First-principles data

We ran GGA-PBE on CuCr4AlTe8 (space group F-43m, cubic) (+2.4% uniaxial strain along [110]) and found that its highest spin magnetic moment among all atomic sites is 2.982 μ_B, its strain energy per atom is 2.742 meV per atom and its uniaxial stress (tension positive) is 1.421 GPa.

We ran LDA on HfV (space group P-6m2, hexagonal) and found that its net spin moment is 0.49 μB/atom.

We ran SCAN on Ag3Cu2In (space group P-6m2, hexagonal) (remark: doubtful: it includes the strain energy of another functional's geometry) and found that its E_f is 0.14 eV/atom.

We ran GGA-PBE on Cs4InNbBr12 (space group R-3m) (+1.6% uniaxial strain along [11-20]) and found that its length of lattice vector c is 39.10 Å, its theoretical density is 3.865 g cm⁻³, its mean distance to the closest neighbouring atom is 2.864 Å, its shortest Br–neighbor distance in the first coordination shell is 2.544 Å, its longest Br–neighbour distance in the first coordination sphere is 2.737 Å and its average Poisson strain is -0.464 %.